Formula	Symmetry	Case	Method	Remark	Result
Ru2CoAl3	P4/mmm	neutral Ru vacancy, 24-atom cell	HISS	-	DOS within ~0.4 eV of E$_{F}$ 0.300 states/eV per atom
Fe$_{2}$Mg	Fd$\bar{3}$m	Pb atom occupying a Mg lattice site (Pb$_\text{Mg}$), site fraction 1/8	r2SCAN meta-GGA	-	DOS within ~0.4 eV of E$_{F}$ 0.737 states/eV per atom; spin polarisation in the vicinity of the Fermi level -51.35 %; net magnetic moment of the simulation cell (spin only) 40.31 μB; maximum spin magnetic moment on a single atom 2.765 μB
WTa$_{2}$TiN$_{4}$	P3m1	Sb atom occupying a Ta lattice site (Sb$_\text{Ta}$) (site 2 of 2), doped with 25% antimony	r²SCAN+D3(BJ)-ATM+SOC	-	DOS within ~0.4 eV of E$_{F}$ 0.280 states/eV per atom
AlCr$_{3}$FeMgO$_{8}$	R3m	neutral Cr vacancy (V$_\text{Cr}$), 28-atom host supercell	GGA-PBEsol	not the ground state	DOS within ~0.4 eV of E$_{F}$ 0.477 states/eV per atom; spin polarisation in the vicinity of the Fermi level 17.13 %; net magnetic moment of the simulation cell (spin only) 22.7 μB; maximum spin magnetic moment on a single atom 3.570 μB
Sn$_{3}$Nb$_{2}$Zr$_{3}$	P6$_{3}$/mcm	Cd atom occupying a Sn lattice site (Cd$_\text{Sn}$), site fraction 1/12	mBEEF	-	DOS within ~0.4 eV of E$_{F}$ 0.623 states/eV per atom
La6PtSe3S2	P-1	-	r2SCAN meta-GGA	-	DOS within ~0.4 eV of E$_{F}$ 0.589 states/eV per atom
layered perovskite RuSr$_{2}$O$_{4}$	-	Rh atom occupying a Ru lattice site (Rh$_\text{Ru}$), site fraction 1/5	HISS	-	DOS within ~0.4 eV of E$_{F}$ 0.082 states/eV per atom; spin polarisation in the vicinity of the Fermi level -99.94 %; net magnetic moment of the simulation cell (spin only) 9 μB; maximum spin magnetic moment on a single atom 1.414 μB
In$_{3}$Fe$_{2}$Hf$_{3}$	P31m	Zn atom occupying an In lattice site (Zn$_\text{In}$), site fraction 1/9	HSE06 hybrid DFT	-	DOS within ~0.4 eV of E$_{F}$ 0.555 states/eV per atom
SrPt4ZnSb	P-1	neutral Pt vacancy (site 2 of 4), 42-atom cell	SOGGA	-	DOS within ~0.4 eV of E$_{F}$ 0.371 states/eV per atom
PdIr$_{3}$Ca$_{2}$Ge$_{4}$	P$\bar{4}$m2	neutral antisite Pd on the Ca sublattice (Pd$_\text{Ca}$), 30-atom host supercell	HSE12s	-	DOS within ~0.4 eV of E$_{F}$ 0.350 states/eV per atom
ZnPd$_{9}$Ta$_{2}$	P4/mmm	-	r2SCAN meta-GGA	-	DOS within ~0.4 eV of E$_{F}$ 0.418 states/eV per atom
CuO	P4$_{2}$/mmc	Te atom occupying a Cu lattice site (Te$_\text{Cu}$), site fraction 1/16	r²SCAN+SOC	-	DOS within ~0.4 eV of E$_{F}$ 0.587 states/eV per atom